First-principles data

r2SCAN gives the (201) surface of Pd4Cu5Sb (space group P-1) a surface energy γ of 1.30 J/m².

r2SCAN+rVV10, with independent particles gives Au1 Ir1 Te4 (space group P2/m, No. 10) a k (film, λ = 248 nm) of 2.32 and a film refractive index at 248 nm of 1.75.

HSE06+D3 gives Ag2 S2 Sn1 Te1 (space group Cmc21, No. 36) a calculated band gap Eg of 1.23 eV.

r2SCAN+rVV10, from the optical spectrum gives Rh4 Ru5 (space group I4/mmm, No. 139) a plasma frequency ωp of the free electrons of 6.52 eV.

r2SCAN gives the (11-26) surface of Ta2CrB6 (space group P6/mmm) a work function φ of 4.44 eV.

HSE06 predicts that Li3 Lu1 P2 (space group P-3m1, No. 164) has a calculated band gap Eg of 0.80 eV.

r2SCAN+rVV10 gives the Pd2 Te1(210) surface (space group Pnma, No. 62) a work function φ of 4.76 eV.

r2SCAN+rVV10 predicts that the Sb3 Se6 Y1(20-1) surface (space group P21/m, No. 11) (remark: perhaps lowered by a distortion) has a surface energy γ of 0.36 J/m².

r2SCAN+rVV10 predicts that ordered HgSe0.8S0.2 (space group P3m1, No. 156) has a crystallographic density Dx of 7.92 g/cm3, a formation energy with respect to competing phases of 36 meV atom⁻¹, a cohesive energy per atom of 1.97 eV per atom and an electronic DOS g(EF) of 0.01 per eV per atom.

r2SCAN predicts that tau-Hf2Ni21B6 has a heat of formation of -0.38 eV per atom.

r2SCAN gives Chevrel LiMo6Se8 (remark: the magnetic order is undecided) a net magnetic moment μ of 0.03 μB per atom.

HSE06 gives Ag2 P2 Si1 (space group I-42d, No. 122) a heat of formation of -0.14 eV per atom.

r2SCAN gives the (100) surface of Zr5CrSb2 (space group I4/mcm) a work function φ of 3.98 eV.

r2SCAN predicts that Ti2TlC MAX phase has a crystallographic density Dx of 8.49 g/cm3, a formation energy with respect to competing phases of -42 meV atom⁻¹, a cohesive energy per atom of 5.45 eV per atom and an electronic DOS g(EF) of 0.28 per eV per atom. In the lab, it shows a density of 8.63 g/cm³ (theoretical density from lattice parameters).

r2SCAN, for the best-conducting or the mean polarisation gives Au2 Er1 In1 (space group Fm-3m, No. 225) (remark: above a zero of ε1 at 3.43 eV that is too damped to count) an energy ħω_pl of the lowest plasma resonance (highest-conductivity or mean polarisation) of 12.46 eV.

Boltzmann equation in r2SCAN+rVV10, with Se's mass set to 127 gives AgCu2TaSe4 (space group P-42m) (temperature: 300, mass of: Se, mass: 127.0) a wave-like tunneling fraction of the lattice thermal conductivity at room temperature from the Boltzmann transport equation in r2SCAN with the mass of one element altered of 2.00 %, a relative weight of four-phonon processes in the scattering of heat-conducting phonons at room temperature after changing the mass of one atomic species (r2SCAN Boltzmann transport) of 17.0 %, a phonon mean free path at 50% cumulative lattice thermal conductivity at room temperature (BTE, r2SCAN, one element's mass changed) of 73.3 nm, an a-axis lattice thermal conductivity κ_lat at room temperature with mass substitution on one element (r2SCAN, phonon BTE) of 3.61 W m-1 K-1, a κl,b (300 K, BTE, r2SCAN, mass substitution on one element) of 3.61 W m-1 K-1 and a r²SCAN Boltzmann transport lattice thermal conductivity κ_lat along c at room temperature with an artificial mass for one element of 2.29 W m-1 K-1.

r2SCAN+rVV10 gives Hg1 Pd2 Te3 (space group P-3m1, No. 164) a heat of formation of -0.34 eV per atom.

r2SCAN predicts that the Cu3Au-type TiZn3(100) surface has a surface energy γ of 1.60 J/m².

r2SCAN gives In3 Pd2 Sc3 (space group P-62m, No. 189) a shear modulus of 42 GPa and a Young's modulus of 110 GPa.

r2SCAN+U predicts that Mn3 O40 Pt34 (space group I4/mmm, No. 139) (remark: the magnetic order is undecided) has a site magnetic moment (max.) of 4.08 Bohr magnetons, a magnetization of 0.11 T, a magnitude of the spin polarization at the Fermi level of 5 % and an E(lowest non-FM order) − E(FM) of -1 meV per magnetic atom.

r2SCAN predicts that Cs2 I2 K2 O1 (space group I4/mmm, No. 139) has a cell volume per atom of 40.5 Å³/atom.

r2SCAN predicts that Ca1 Sc1 Tl1 (space group P63/mmc, No. 194) has a bulk modulus K of 49 GPa.

isotropic Eliashberg theory in r2SCAN gives La3 N6 Ti2 (space group I4/mmm, No. 139) an isotropic Migdal–Eliashberg critical temperature of 0.0 K.

r2SCAN gives Sc5Pd2 (space group Cccm) a r2SCAN resistivity of a square wire of width 8 nm at room temperature, including any spin-orbit correction of 102.3 micro-ohm cm, a Drude scattering time τ at room temperature of 9.5 fs, a ρph(77 K) from Ziman's formula (r2SCAN, with any SOC correction) of 17.30 micro-ohm cm, an intraband plasma energy at the r2SCAN level of 2.28 eV, a temperature coefficient of the phonon-limited resistivity at room temperature (r2SCAN, with any spin-orbit correction) of 0.356 % per K and a ratio of worst-direction to best-direction resistivity in r2SCAN, after any SOC correction of 1.68.